Calculated properties

## a-InGaZnO4 cooled at a rate of 3 × 10¹² K/s, O atom (of a hydroxyl; neighbours Zn at 1.99 Å (which has 5 O), Zn at 2.00 Å (4 O), In at 2.24 Å (7 O); H at 0.984 Å; 0.98 Å from the defect) at interstitial H (charge -1; as a hydroxyl; nearest metals Ga at 2.4 Å, Zn at 2.5 Å, Zn at 2.6 Å, In at 2.7 Å and In at 2.8 Å)
LAK on r2SCAN geometries results
remark: such values missed their lab check; a learned potential made the glass; metals trap two of the electrons, and in HSE06 such forms are almost never as stable as charge +1; includes a lasting rearrangement of the glass
quadrupole coupling C_Q of ¹⁷O: -5.37 MHz
field-gradient asymmetry η: 0.39